Simulation summary

compound  symmetry  system  method  remark  result
SiH₃SiH₂ on Si-terminated tetragonal WSi₂(112) with 9.6 preadsorbed Si atoms/nm²  -  1.24 nm² cell  rev-vdW-DF2  this method missed its lab check on clean surfaces; the surface itself rearranges  ΔE_form (ref. SiH₄(g) and H₂(g)) -0.90 eV; shift in adsorption energy vs. the clean surface (positive if weaker) 0.06 eV
single Nb adatom at a close-packed step of Cu(100)  -  -  transition-state theory on PBEsol with r2SCAN+rVV10's prefactor  the same calculation in r2SCAN+rVV10 missed its lab check on barriers; the adatom is metastable, as it's lower once it enters or rearranges the surface; functionals disagree on its spin  jump rate per path parallel to the step at its foot, 25 °C 1.8e+06 s⁻¹; jump rate per path parallel to the step at its foot, 100 °C 3.2e+07 s⁻¹; jump rate per path parallel to the step at its foot, 250 °C 8.1e+08 s⁻¹; jump rate per path parallel to the step at its foot, 400 °C 4.9e+09 s⁻¹
cubic hafnium nitride (HfN)  Fm-3m, no. 225  Sn interstitial migration  RPBE on r2SCAN geometries  not checked against measurements  migration energy for three-dimensional diffusion 2.94 eV; dissolution energy of Sn at the rate-limiting saddle point (reference: bulk tin) 15.41 eV; energy cost of the true interstitial over the most stable form, where it replaces a host atom on its site 2.69 eV; Em for the direct interstitial mechanism, solute never residing on a host site 0.39 eV
hafnium zirconium oxide (HfZrO₄)  Pc, no. 7  N replacing O, on the O site with 2 Hf + 2 Zr neighbours at a mean 2.19 Å, net spin 1 μB at charge 0 and 0 μB at charge -1, in a metastable form at charge 0  DD-r2SCAN  one charge is never the lowest (negative U); the host also self-traps holes; from an extrapolated curve; such barriers missed their lab check, and real ones can be far lower  classical hole-capture energy barrier from the crossing of the configuration-coordinate curves, initial charge -1 0.15 eV